1. Zr3Fe [Cmcm]: MS1 electronic density of states near the Fermi level (within about 0.4 eV) 1.208 states/eV per atom
2. (100) LaPdMnGe2 surface [I-4m2], 6.4 Å thick layer: HSE06 (remark: doubtful: it includes the strain energy of another functional's geometry) γ_surf 1.5 J/m²
3. CaZn2TeO6 [R3], S_O (site 1 of 2), 1/24 substitution: LDA (remark: doubtful: it includes the strain energy of another functional's geometry) substitution energy E_sub 3.1 eV
4. B3PAsSb [Cm], (010) surface, 3.4 Å film: HSE06 electron affinity 3.9 eV